DFT results

Q: What does r²SCAN give for RbClO3 (R3m)?
A: The a-axis lattice constant is 6.077 Å and the c-axis length is 8.113 Å.
In the lab, it shows a = 6.092, c = 8.129 Å (KBrO3 type).